Computed values

formula, case, method, remark, segregation energy from the same sort of site in bulk CoSi2 (negative if bound) (most stable site) [eV]
Co substituting for Si at the Σ5 (310)[001] symmetric tilt grain boundary in fluorite CoSi2, with 1.12 solute atoms per square nanometre, RPBE, not checked against measurements; a lower structure may exist, -1.23